DFT (r2SCAN) gives a Co_Ga center in hexagonal V2GaC [P63/mmc, no. 194] (1-in-8 replacement) a substitutional energy of 1.17 eV. DFT (PBEsol) predicts that Ti substituting for Si (4-fold site) in BaSi4O9 [P-6c2] (1 in 8) has a substitutional energy of -0.18 eV. r²SCAN+D3(BJ) predicts that a Bi_Ca center in orthorhombic potassium calcium chloride [Cmcm, no. 63] (1-in-6 replacement) has a total spin magnetic moment of the cell of 1 Bohr magnetons and a largest on-site spin moment of 0.409 Bohr magnetons. DFT (r2SCAN) predicts that the (010) face of monoclinic CsRbHOCl [Cm, no. 8] (thickness t = 8.6 Å) has a VBM depth below vacuum of 3.98 eV. DFT (r2SCAN) predicts that the (100) face of tetragonal AgCuIn2S4 [I-42m, no. 121] (thickness t = 11.3 Å) has an electron affinity (EA) of 5.37 eV. DFT (r2SCAN) predicts that a (110) film of MgScRhPd (about 11 Å thick, with Ag for the outermost Mg) has a workfunction of 4.09 eV. hybrid DFT (HSE06) gives a neutral Ti interstitial in Ti4As3 [I-43d] (28-atom cell) a density of electronic states g(E) within roughly 0.4 eV on either side of the Fermi level of 0.484 states/eV per atom. DFT (PBEsol) predicts that the (100) surface of Fe2Co2Ni [I4mm] (7.4 Å film) has a surface formation energy of 2.81 J/m2.